DFT results

Crystal	Space group	Case	Theory	Calculated min. direct gap [eV]
As₂SSe₂	R3̄m	-2.25% biaxial strain in the (0001) plane	PBE0-1/3	1.830